Calculated properties

DFT (PBEsol) run on ordered Sn1.5Ge1.5N4 in Pm, ε_biax = +2.25% in the (001) plane finished: volume per atom = 14.6 Å3/atom
MACE-MPA-0 (machine-learned potential) run on strontium zirconate in Imma finished: ΔE (vs. Pm-3m phase) = -50.09 meV/atom